[r2SCAN meta-GGA] PdNiSi (Amm2), (010) surface, 16.9 Å film: electronic density of states near the Fermi level (within about 0.2 eV) = 0.297 states/eV per atom
[r2SCAN meta-GGA] tetragonal platinum(II) sulfide, Cl-for-S substitution, substituted fraction x = 1/16: a = 3.501 Å, cell length c = 6.147 Å, mean dopant–neighbour distance over the 4 closest atoms = 2.419 Å, per-atom volume change ΔV/V_0 = 0.889 %